LAK on r2SCAN geometries predicts that an O atom (bonded to 2 In, 1 Ga and 1 Zn; 3.60 Å from the defect) at an O vacancy holding two H (charge +2; as one H on metal and a hydroxyl; the missing O was bonded to 2 In and 1 Ga; nearest metals Ga at 1.8 Å, In at 2.1 Å, In at 3.0 Å, Ga at 3.7 Å and Ga at 3.7 Å) in InGaZnO4 (amorphous) (remark: such values missed their lab check; a learned potential made the glass) has a ¹⁷O quadrupolar coupling constant C_Q of 2.88 MHz.